Calculated properties

* a free-standing (001) film of 8 cation layers cut from polar orthorhombic (Pca21) ZrO2, polar axis c, with 2 H2O taken up on each face and 1 × (H⁺ taken off on the positive face and H⁺ added on the negative face) per 27 Å² cell: PBEsol on r2SCAN+rVV10 geometries (remark: not checked against measurements; rough, as the bare film leaves this phase) reaction energy ΔE_rxn for H2O uptake (per cell, bare-film reference, negative if downhill) -5.861 eV
* amorphous SiO2 with 4.1 OH per nm², reaction O-H* + O-BCl2* → (O)2BCl* + HCl (later ligand exchange; following O-H* + BCl3 → O-BCl2* + HCl; the grafted B is bonded to one O and one OH of the surface), 1.45 nm² cell: r2SCAN+rVV10 (remark: one patch of a glass that a learned potential made) net charge of the reacting H atom from Bader analysis of the transition state 0.64 e, net charge of the reacting O atom from Bader analysis of the transition state -1.54 e, net charge of the reacting B atom from Bader analysis of the transition state 2.30 e, net charge of the reacting Cl atom from Bader analysis of the transition state -0.68 e
* beta-Si3N4 (P63/m), P on Si's site next to a vacancy of Si, charge -3, atom: N with 1 P at 1.50 Å and 1 Si at 1.64 Å, 1.5 Å from the defect: PBEsol ΔSCF on r2SCAN geometries (remark: such values missed their lab check) N 1s binding energy shift with respect to the corresponding site in the pristine bulk -2.53 eV, N 1s core-level binding energy shift relative to the average over N sites in the perfect crystal -2.82 eV
* reaction Ti(C2H5)(CH3)Cl2* → Ti(CH3)Cl2* + C2H5* on Al-terminated γ-TiAl(110): optB88-vdW//rev-vdW-DF2 (remark: the same calculation in rev-vdW-DF2 missed its lab check) activation energy from the adsorbed reactant 0.71 eV
* nitrogen-on-oxygen substitutional defect in InGaZnO4 (amorphous, low density, 5.53 g/cm³), at an O site originally bonded to Ga at 1.81 Å, Ga at 1.90 Å, In at 2.14 Å, Fermi level at the conduction band minimum, against ½N2 and ½O2: r2SCAN (remark: a learned potential made the glass; not checked against measurements, and a related check on crystals missed; a single hole may be bound too weakly; one site in one model) defect formation energy, q = 0 4.51 eV
* 3C-carborundum (F-43m), Cu at an interstitial site (Cu(i)), in the lowest form on its migration path: r2SCAN (remark: not checked against measurements) isotropic elastic dipole in charge state +1 with the Fermi level at the VBM (positive for lattice expansion) 14.4 eV
* amorphous HfO2 surface with OH at an areal density of 6.7 nm⁻², N atom (in C11H24HfN3; bonded to H, 2 C and Hf; donating an H bond to O) of reacted HfCp(NMe2)3 (split into C9H17HfN2 (on O) and C2H7N (with H from the slab, with no bond to the surface)), coverage 0.84 per nm²: PBEsol ΔSCF on r2SCAN+rVV10 geometries (remark: its lab check passed, but had no case like this; one small patch, and a learned potential made the glass; other products may be lower) N 1s core ionization energy (relative to the vacuum level of the surface with no adsorbate, calibrated using one experimental peak) 403.48 eV
* gas-phase reaction As(NiPr2)3 → As(NiPr2)2 + NiPr2: a collision-limit estimate on r2SCAN-D4//PBE0-D3(BJ) (remark: not checked against measurements) upper limit of log10 k∞ (k∞ in s⁻¹) at 200 °C 4.1, upper limit of log10 k∞ (k∞ in s⁻¹) at 300 °C 7.2, upper limit of log10 k∞ (k∞ in s⁻¹) at 400 °C 9.4
* bare Si(100), with buckled dimers (p(2×2)), surface Si atom (bonded to 3 Si, and to C of the adsorbate; 0.4 Å below the adsorbate-free surface's top heavy atom; one of 2 alike) beside intact adsorbed C2H2, coverage 0.85 per nm²: r2SCAN+rVV10 shortest Si–Si bond length 2.35 angstrom, length of the longest silicon–silicon bond 2.36 angstrom, length of the Si-C bond to the adsorbed species 1.90 angstrom
* gaseous MoFCl4, name: tetrachlorofluoromolybdenum: ωB97X-D3(BJ) largest angle subtended at Mo by Cl and F 124 deg
* interstitially incorporated Al in amorphous Al2SiO5, charge +3, mean over cells' lowest sites: r2SCAN (remark: this method missed its lab check; a learned potential made the glass) nearest-neighbor distance of Al 1.77 angstrom
* rutile magnesium difluoride, Sc dopant on a Mg site (ScMg), with the pure elements as reservoirs: r2SCAN with HSE06 band edges (remark: not checked against measurements) formation energy ΔEf with the Fermi level at the center of the bandgap -1.80 eV, q minimizing the formation energy E_f(q) at EF = Eg/2 above the VBM 1 e
* Ru(0001), with a quarter layer of O in hcp hollows (2×2), intact adsorbed C2H4, coverage 0.99 per nm²: r2SCAN on r2SCAN+rVV10 geometries work function after adsorption 4.82 eV
* wurtzite AlN with 8.33% B on the cation sublattice, (0001) film at -2% biaxial strain, one quasi-random Al44B4N48 cell: r2SCAN (remark: the same calculation in r2SCAN+rVV10 missed its lab check) electromechanical coupling factor kt² 2.0 %
* Mo (110), bare, reaction MoCl5 → MoCl4* + Cl* at a full inhibitor layer of phenol (bound by phenol → C6H5O* + ½ H2; 2.6 per nm²), 1.54 nm² cell, gas at 10 Pa: transition-state theory on rev-vdW-DF2//r2SCAN+rVV10 (remark: not checked against measurements; each molecule is taken to wait as the bound ion; with estimated vibrations) log10 kr (reverse reaction, kr in s⁻¹) at 400 °C 12.3
* GeClBr + Cl channel of gas-phase GeCl2Br dissociation: ωB97M-V//ωB97X-D3(BJ) (remark: not checked against measurements) bond strength (BDE, 0 K) 1.95 eV
* H-covered Ge(100) at 9.4 H atoms/nm², starting from the clean p(2×2) buckled-dimer surface, reaction H(g) → H(surface), 1.28 nm² cell: r2SCAN+rVV10 (remark: this method missed its lab check on metals; a rebuilt layer, which a real surface needn't reach) integral reaction energy at this coverage, averaged from zero coverage -2.78 eV
* gas-phase reaction SiH2I2 → SiHI + HI: PBE0-D3(BJ) magnitude of the imaginary frequency at the transition state 432 cm⁻¹, breaking Si-H bond distance at the TS 2.419 angstrom, breaking Si-I bond distance at the TS 3.191 angstrom, I-H bond length in the transition state (forming bond) 1.634 angstrom
* O vacancy in an m-HfO2(001) stack contacted on both sides by TaC(001) electrodes, 4.7 Å from the electrode's outer plane at interface 2, in the monoclinic HfO2, at a site bonded to 3 Hf, 7.5×10¹³ per cm²: r2SCAN (remark: one site in one model; the charge is unsure) formal charge state of the defect at the electrode's EF 1 e
* C (Fd-3m), B on C's site next to Mg on C's site, in its lowest form at each charge: r2SCAN minimum principal component of the elastic dipole tensor, charge state +1, Fermi level at the valence band maximum (positive for expansion) 30.5 eV, intermediate principal component of the defect elastic dipole in charge state +1, Fermi energy at the valence-band maximum, positive for a defect that expands the host 30.8 eV, highest elastic dipole principal value for the defect with charge +1, Fermi level at the top of the valence band (expansion positive) 30.8 eV
* Si0.5Ge0.5(100)-(2×1), with one F on each dimer atom, etch step (*Ge)(*Si)SiF2 + F(g) → (*Ge)SiF3 + *Si• (F• breaking the Si-Si back bond; once the site has reacted with 1 F2), at a site where one Si atom starts bonded to F at 1.59, F at 1.59, Si at 2.34, Ge at 2.38 Å, 1.22 nm² cell: r2SCAN+rVV10 (remark: not checked against measurements; one random arrangement of the alloy; the path was followed in a higher electronic state) reaction energy from the separated reactants to the product -4.03 eV
* amorphous In-Ga-Zn-O (In:Ga:Zn = 1:1:2), O atom (bonded to 2 Ga and 1 Zn; 3.52 Å from the defect) at interstitial H (charge +1; as a hydroxyl; nearest metals Zn at 2.2 Å, Zn at 2.5 Å, Zn at 2.5 Å, In at 2.7 Å and Zn at 3.1 Å): LAK on r2SCAN geometries (remark: such values missed their lab check; a learned potential made the glass) ¹⁷O quadrupole coupling constant (C_Q) 4.34 MHz
* isolated slab of 4 cation layers cleaved from bulk Fm-3m fluorite CeO2 parallel to (111), bare: LDA on r2SCAN+rVV10 geometries (remark: not checked against measurements) surface energy σ (mean of both faces) 1.02 J/m2, energy relative to the bulk cubic (fluorite, Fm-3m) phase 406.2 meV per cation, absolute electrostatic potential energy difference between the vacuum regions on either side of the slab 0.00 eV
* one iridium atom on an unsupported, defect-free monolayer of 1T-PtS2: rev-vdW-DF2 on r2SCAN+rVV10 geometries (remark: the same calculation in r2SCAN+rVV10 missed its lab check) E_sheet + E_free atom − E_sheet+atom at the most stable site 4.92 eV, saddle-point energy for passing through, measured from the free-atom limit -1.92 eV